DFT results

DFT (r2SCAN) run on Ag11As3GaGdSe16 (Cm, monoclinic) finished: ΔH_f = -0.29 eV/atom
hybrid DFT (HSE06) run on ordered Ba0.75Ca0.25O (R-3m, rhombohedral) finished: net magnetization = 0.00 μ_B/atom
RPBE run on LaPt2Si(116) surface (I41/amd, tetragonal), slab: large finished: ΔE_H (RPBE) = -0.33 eV, CO adsorption energy (RPBE) = -0.81 eV, ΔE_H* − ΔE_CO* from RPBE = 0.48 eV
DFT (r2SCAN) run on Ir2Pt3W3(100) surface (Amm2, orthorhombic) finished: γ_surf = 2.39 J/m^2